| Formula | Symmetry | Method | Remark | Formation energy [eV per atom] |
|---|---|---|---|---|
| Cd2Hg2S3Se | Pmm2, #25 | MS2 | doubtful: it includes the strain energy of another functional's geometry | -0.35 |
| MoNbN2 | P4/mmm, #123 | MACE-MPA-0 (machine-learned potential) | - | -0.49 |